Simulation summary

crystal; symmetry; system; functional; remark; substitution energy E_sub [eV]
Al4P3As; P3m1; Sb substituting for As, 1 in 4; r²SCAN+rVV10; doubtful: it includes the strain energy of another functional's geometry; 1.33
CdI2-type ZrTe2; -; magnesium on the zirconium site (Mg_Zr), 1 in every 9 substituted; LDA; doubtful: it includes the strain energy of another functional's geometry; 1.75
MgCdSSe; P4/mmm, No. 123; zinc on the magnesium site (Zn_Mg), 1 in every 8 substituted; PBEsol; -; 1.84
HfPd5Al; P4/mmm, No. 123; platinum on the palladium site (Pt_Pd) (12-fold site), 1 in every 20 substituted; PBEsol; -; -0.25